Calculated properties

SiO2 on Si0.75Ge0.25(001) strained to Si, Si dangling bond (backed by two Si and one Ge, a centre of the Pb family) near the interface, 0.9 Å into the Si0.75Ge0.25 from interface 1 by TASK (remark: one site in one model; shallow levels aren't counted) → q(E_F = E_VBM), Si0.75Ge0.25 0.00 e, most stable defect charge when the Fermi energy is at the bottom of the Si0.75Ge0.25 conduction band -1 e